First-principles data

HBr adsorbed on 4H-SiC(0001), with one H on each top Si atom, coverage 1.02 per nm², intact | ωB97M-V//r2SCAN+rVV10 (remark: not checked against measurements) | E_slab+ads − E_slab − E_ads,free: -0.14 eV
gas-phase dissociative ionization e⁻ + AuCl(CNMe) → AuCl + CNMe⁺ + 2 e⁻, CNMe: methyl isocyanide | ωB97M-V//ωB97X-D3(BJ) (remark: not checked against measurements) | 0 K thermochemical threshold energy: 14.11 eV
hydrogen interstitial (H_i) in a-In-Ga-Zn-O with In:Ga:Zn = 2:1:1, charge -1, H coordinated by 2 Zn (1.59 Å, 1.76 Å), nearest-neighbour O of H at 2.56 Å | r²SCAN (remark: a learned potential made the glass; this method's wavenumbers just missed their lab check) | highest-frequency H vibrational mode (harmonic): 1767 cm^-1 | net Bader charge of H: -0.42 e
methylated amorphous SiO2 (a model of SiOCH), with 2.8 Si-CH3 and 1.4 OH per nm², tricarbonyl(1,3-cyclohexadiene)ruthenium adsorbed on a full inhibitor layer of butylphosphonic acid (bound by BuPO3H2 + OH* → PC4H10O3* + H2O; 0.7 per nm²), 1.45 nm² cell | r2SCAN+rVV10 (remark: not checked against measurements; one patch of a glass that a learned potential made; the slab may have a lower form) | molecular E_ads, negative for exothermic adsorption: -0.68 eV
reaction Ru(Me-amd)2* + O* → Ru(Me-amd)* + CH3NC(CH3)(O)NCH3* on Ru(0001), Me-amd: N,N'-dimethylacetamidinate | RPBE//rev-vdW-DF2 (remark: this method puts whole depositions too far uphill) | reaction energy at infinite separation of the adsorbed species: 0.88 eV
m-HfO2, Ni substitutional on Hf (NiHf), charge +1, spin 1/2, about C1 symmetry, nucleus: Ni with 6 O at 1.84 to 2.06 Å, part of the defect, 1.95 Å from the atom with the most spin | DD-PBE0 on HSE06 geometries (remark: transition-metal guests' couplings missed their lab check; a lower, rearranged state exists; the ground state is unsure; much of the isotropic part may be the PAW potential's error; the orbital term is left out, and may be large) | ⁶¹Ni isotropic hyperfine coupling constant a_iso: 16.3 MHz
bcc-Mo(110)/N/bcc-Mo(110) with an interfacial N areal density of 3.6 nm⁻², stack order bottom → top, close-packed rows ∥ | r²SCAN (remark: this method missed its lab check; an idealized interface) | work of separation at the weakest cut: 4.88 J m-2
mono-Cl-terminated Ge(100)-(2×1) (one Cl bonded to each dimer atom), etch step (*Ge)2GeCl2 + Cl(g) → (*Ge)GeCl3 + *Ge• (Cl• breaking the Ge-Ge back bond; once the site has reacted with 1 Cl2), 1.28 nm² surface cell | transition-state theory on r2SCAN+rVV10 (remark: this method missed its lab check on barriers; includes the strain of a crowded layer; semilocal DFT tends to lower or remove radicals' barriers; the path was followed in a higher electronic state) | log10 of the first-order rate constant in s⁻¹ for reaction of the adsorbed reactant at 25 °C: 9.7 | log10 of the first-order rate constant in s⁻¹ for reaction of the adsorbed reactant at 250 °C: 10.5 | log10 of the first-order rate constant in s⁻¹ for reaction of the adsorbed reactant at 600 °C: 11.0
amorphous Ga-Zn oxide (Ga:Zn = 1:1), Ga atom (bonded to 5 O at 1.86 to 2.11 Å), defect-free, quenched sample 2 | LAK on r2SCAN geometries (remark: such values missed their lab check; a learned potential made the glass) | ⁷¹Ga quadrupolar coupling constant C_Q: -15.2 MHz
amorphous InGaZnO4 (cooled at 270 K/ps), O atom (bonded to 2 In and 2 Ga at 1.83 to 2.26 Å), defect-free, quenched sample 1 | r2SCAN with semicore states (remark: such values missed their lab check; a learned potential made the glass; the sign means little, as η is near 1) | C_Q(¹⁷O): 2.45 MHz
Si-I, substitutional Be impurity (BeSi), 1E20 defects/cc, defect charge -2, free-carrier scattering off | HSE06 (partly with r2SCAN force constants) + T-matrix and Boltzmann transport (remark: the same calculation in r2SCAN missed its lab check on dopants that give free carriers) | defect contribution to the mean phonon scattering rate at 1 THz: 0.029 ns⁻¹ | defect contribution to the mean phonon scattering rate at 1.5 THz: 0.14 ns⁻¹ | defect contribution to the mean phonon scattering rate at 2 THz: 0.46 ns⁻¹ | defect contribution to the mean phonon scattering rate at 3 THz: 2.9 ns⁻¹ | defect contribution to the mean phonon scattering rate at 4 THz: 13 ns⁻¹ | defect contribution to the mean phonon scattering rate at 6 THz: 24 ns⁻¹
gas-phase reaction InBr3(py) → InBr3 + pyridine, py: pyridine | a collision-limit estimate on ωB97M-V//PBE0-D3(BJ) (remark: not checked against measurements) | log10 of an upper bound on the high-pressure rate constant in s⁻¹ at 200 °C: 3.9 | log10 of an upper bound on the high-pressure rate constant in s⁻¹ at 300 °C: 6.4 | log10 of an upper bound on the high-pressure rate constant in s⁻¹ at 400 °C: 8.1
CFI2 + Cl⁻ channel of DEA to gaseous CFClI2 | B2GP-PLYP-D3(BJ)//ωB97X-D3(BJ) (remark: not checked against measurements) | 0 K thermochemical threshold energy: -0.46 eV
bare C54-TiSi2(001), Si atom (bonded to 3 H, and to Ti of the surface) of intact adsorbed SiH4, coverage 0.64 per nm² | r2SCAN ΔSCF on r2SCAN+rVV10 geometries (remark: not checked against measurements; the thin slab distorts; the surface is metastable, as it has a lower form) | ΔBE(Si 2p3/2) vs. Si bonded to 4 H in gas-phase SiH4, after adding the work function Φ of the adsorbate-free surface: -3.42 eV | initial-state Si 2p3/2 CLS vs Si bonded to 4 H in SiH4(g), after adding Φ of the adsorbate-free surface: 0.05 eV | relaxation contribution to the Si 2p3/2 chemical shift relative to Si bonded to 4 H in the free SiH4 molecule, after addition of the adsorbate-free substrate's work function: -3.47 eV
(La, Al) co-substituted perovskite SrTiO3 (1 La on Sr sites and 1 Al on Ti sites per 4 formula units), lowest arrangement found, (110) film clamped to the lattice of SrRuO3, space group P1, pseudocubic axes a ≤ b | PBEsol on r2SCAN+rVV10 geometries (remark: not checked against measurements; for one orientation of the dopants; its symmetry isn't settled) | mean Sr Born charge Z* parallel to a: 2.52 e | average Born effective charge of Sr along the b axis: 2.58 e | mean Born effective charge Z*cc of Sr: 2.65 e | mean La Born charge Z* parallel to a: 4.39 e | average Born effective charge of La along the b axis: 4.13 e | mean Born effective charge Z*cc of La: 4.31 e
methyl-terminated OSG (SiCOH) with Me/Si ≈ 0.67 (Si27C18O45H54 cell), one NH3 molecule, diffusion bottleneck in a single cell, its center 2.18 Å from the closest atom of the guest-free glass, closest contact d(H···H) = 2.12 Å | rev-vdW-DF2 on r2SCAN+rVV10 geometries (remark: not checked against measurements; the glass is a bond-switching model) | Ea for permeation (highest transition state on the easiest route through the glass vs. the free gas): -0.13 eV | ETS − E_min for diffusion (TS: highest point of the easiest path through the glass, min: lowest-energy site): 0.19 eV